Simulation summary

## β-Si₃N₄(0001) with a NH₂ coverage of 6.0 nm⁻² and a NH coverage of 6.0 nm⁻², etch step (*N)2Si(OH)2 + HCOOH(g) → (*N)Si(OCHO)(OH)2 + *NH (HCOOH breaking the Si-N back bond; once the site has reacted with 1 H2O; the site also has a dative bond to *NH2), 1.50 nm² surface cell
r2SCAN+rVV10 results
Bader charge of the reacting N atom at the transition state: -2.24 e
Bader charge of the reacting Si atom at the transition state: 3.25 e
Bader charge of the reacting H atom at the transition state: 0.56 e